Compound & System & Theory & Remark & Result \\
\hline
2L WS2 (R-type, AbA BcB → AbA CaC sliding) & compressive normal stress of 2 GPa across the layers, letters run bottom to top, capital letters denote anions & optB86b-vdW & not checked against measurements; this method probably binds layers somewhat too strongly & interlayer slip barrier 26.12 meV per unit cell; lateral sliding barrier divided by the in-plane cell area 3.005 meV/Å^2 \\
bilayer of α-In2Se3-type In2Te3 (fourfold side down) on α-In2Se3-type In2Te3 (fourfold side up) sliding from AcBbA BaAcB to AcBbA CbBaC stacking & stacking written from the bottom layer up, anion sites capitalized & rev-vdW-DF2 & not checked against measurements; rough, as the fitted sliding curve is poor; sensitive to the choice of valence shells; a change to the β form may be easier than sliding & sliding barrier (out of AcBbA CbBaC stacking) 35.41 meV per unit cell; sliding barrier per area (out of AcBbA CbBaC stacking) 2.164 meV/Å²; sliding barrier (out of AcBbA BaAcB stacking) 19.53 meV per unit cell \\
parallel bilayer WSi2N4 sliding AbBcBbA BcCaCcB → AbBcBbA CaAbAaC (sites lettered from the bottom, anions in capitals) & compressive normal stress of 1 GPa across the layers, letters run bottom to top, capital letters denote anions & optB86b-vdW & not checked against measurements; this method probably binds layers somewhat too strongly & interlayer slip barrier 15.49 meV per unit cell; lateral sliding barrier divided by the in-plane cell area 2.115 meV/Å^2 \\